DFT results

formula & symmetry & system & method & remark & result & experiment \\
\hline
Ca2Y2O5 & R-3m & - & r2SCAN & - & calculated band gap 4.45 eV & - \\
PbSnS3 & Pnma & - & r2SCAN+rVV10 & - & crystal density 5.96 g/cm³; decomposition energy (negative if stable) -17 meV atom⁻¹; cohesive energy 3.76 eV per atom & density = 5.96 g/cm³ (orthorhombic) \\
La2RuZn4 & P4/nmm & - & r2SCAN & - & net magnetization 0.00 Bohr magnetons per atom & - \\
NaCa$_{3}$Mn$_{4}$Te$_{8}$ & P$\bar{3}$m1 & - & r2SCAN & - & calculated band gap 0.00 eV & - \\
MgSc2O4 & Cmc21 & - & r2SCAN & - & net magnetization 0.00 Bohr magnetons per atom & - \\
Cu$_{5}$Al$_{3}$F$_{24}$ & C2/m & - & r2SCAN+U & the magnetic order is undecided & max. atomic moment 1.24 Bohr magnetons; saturation magnetisation μ_0M_s 0.05 T; E(lowest non-FM order) − E(FM) -49 meV per magnetic atom & - \\
Co$_{20}$Ni$_{3}$B$_{6}$ & Fm$\bar{3}$m & - & r2SCAN & - & net magnetization 1.10 Bohr magnetons per atom & - \\
PdSiTeO6 & P312 & - & r2SCAN & - & net magnetization 0.00 Bohr magnetons per atom & - \\
GeNb$_{4}$Te$_{8}$ & Imm2 & (103) surface plane & r2SCAN & - & surface energy per unit area 0.39 J/m² & - \\
Zr6N7 & Cmcm & (027) surface & r2SCAN & - & surface energy per unit area 1.83 J/m² & - \\
MgTeO$_{3}$ & R$\bar{3}$ & - & r2SCAN+rVV10 & - & E$_{form}$ -1.94 eV per atom & - \\
α-AgSbS2 & C2/c & - & the RPA on two polymorphs & - & random-phase approximation (RPA) correction to the energy with respect to the initial structure 0.0 meV atom⁻¹; E$_{RPA}$ − E$_{RPA}$(start) 0.0 meV atom⁻¹ & - \\
Cu$_{2}$O(SeO$_{4}$) & C2/c & - & r2SCAN+U & - & calculated E$_{g}$ (direct) 1.80 eV & - \\
Ti$_{4}$Mn$_{2}$InAl & P$\bar{4}$m2 & - & r2SCAN & - & E$_{form}$ -0.31 eV per atom & - \\
NiAs-type VTe & P6$_{3}$/mmc & - & HSE06 & - & mean altermagnetic spin-splitting energy calculated with the HSE06 hybrid functional 0.145 eV & - \\
PbBr$_{2}$ & Fm$\bar{3}$m & - & the relaxation of a second structure type (r2SCAN) & - & ΔE$_{g}$^DFT (initial phase → rutile phase) -0.19 eV; ΔV/V$_{initial}$ (initial phase → rutile phase) 15.8 % & - \\
CrO3 & Ama2 & - & r2SCAN+U+rVV10 & - & net magnetization 0.00 Bohr magnetons per atom & - \\
V$_{2}$B$_{2}$O$_{5}$ & P$\bar{1}$ & - & r2SCAN+U & - & E$_{form}$ -2.45 eV per atom & - \\
DyPtAu & I4mm & - & r2SCAN & - & E$_{form}$ -1.04 eV per atom & - \\
MnSnVO$_{6}$ & P4$_{2}$nm & - & r2SCAN+U+rVV10 & - & cell volume per atom 10.3 Å³ per atom & - \\
VO$_{2}$ & I4/m & - & r2SCAN+U & - & E$_{form}$ -2.45 eV per atom & VO2 (monoclinic, P21/c): formation enthalpy = -718 kJ/mol (298 K) \\
Li2TaO3 & I4/mmm & - & r2SCAN & - & cell volume per atom 9.4 Å³ per atom & - \\
ZnAl$_{2}$GeSe$_{6}$ & P$\bar{3}$1m & - & r2SCAN+rVV10 & - & net magnetization 0.00 Bohr magnetons per atom & - \\
Bi2SnTe5 & R-3m & - & r2SCAN+rVV10 & - & E$_{form}$ -0.21 eV per atom & - \\